1. Mg3In2S6 (R3, no. 146): r2SCAN+rVV10 mean force-constant self-term for Mg 116 N/m, mean force-constant self-term for In 164 N/m, mean force-constant self-term for S 130 N/m
2. ordered InSb0.5As0.5 (I-42d, no. 122): r2SCAN+rVV10 mean force-constant self-term for In 119 N/m, mean force-constant self-term for Sb 136 N/m, mean force-constant self-term for As 144 N/m
3. α-calcium zinc phosphate: r²SCAN mean force-constant self-term for Ca 111 N/m, mean force-constant self-term for Zn 185 N/m, mean force-constant self-term for P 1016 N/m, mean force-constant self-term for O 345 N/m
4. manganese(II) phosphate (P2_1/c, no. 14): r2SCAN+U mean force-constant self-term for Mn 139 N/m, mean force-constant self-term for P 995 N/m, mean force-constant self-term for O 329 N/m
5. Zr9Ni2P4 (P4/mbm, no. 127): r²SCAN mean force-constant self-term for Zr 150 N/m, mean force-constant self-term for Ni 115 N/m, mean force-constant self-term for P 161 N/m
6. strontium indium sulfide (Cccm, no. 66): r2SCAN+rVV10 mean force-constant self-term for Sr 63 N/m, mean force-constant self-term for In 165 N/m, mean force-constant self-term for S 117 N/m
7. InI (Cmcm): r2SCAN+rVV10 mean force-constant self-term for In 21 N/m, mean force-constant self-term for I 30 N/m
8. spiroffite-type Co2Te3O8: r2SCAN+U mean force-constant self-term for Co 166 N/m, mean force-constant self-term for Te 432 N/m, mean force-constant self-term for O 208 N/m
9. calcium carbonate (P321, no. 150): r²SCAN mean force-constant self-term for Ca 131 N/m, mean force-constant self-term for C 899 N/m, mean force-constant self-term for O 388 N/m
10. TiAuAl (P6_3/mmc, no. 194): r²SCAN mean force-constant self-term for Ti 114 N/m, mean force-constant self-term for Au 130 N/m, mean force-constant self-term for Al 124 N/m
11. Cs3Ac3ThSe8 (R-3m): r2SCAN+rVV10 mean force-constant self-term for Cs 27 N/m, mean force-constant self-term for Ac 114 N/m, mean force-constant self-term for Th 166 N/m, mean force-constant self-term for Se 73 N/m
12. BaGa2Se4 (Cccm, no. 66): r2SCAN+rVV10 mean force-constant self-term for Ba 62 N/m, mean force-constant self-term for Ga 160 N/m, mean force-constant self-term for Se 115 N/m